Calculated properties

According to GFN1-xTB (tight binding), Pt3Ti2S3Se7 in P3m1 has a density of states within about 0.4 eV of the Fermi level of 0.879 states/eV per atom.
According to r2SCAN+D3(BJ)-ATM, Al4Ti5 in P63/mcm has a density of states within about 0.4 eV of the Fermi level of 0.760 states/eV per atom.
According to r2SCAN+rVV10, Ta2V2CrRh in P2/m has a density of states within about 0.4 eV of the Fermi level of 0.708 states/eV per atom and an energy relative to the Amm2 order of 46.05 meV/atom.
At the AM05 level, PtYSiGe in Amm2 shows a density of states within about 0.4 eV of the Fermi level of 0.340 states/eV per atom.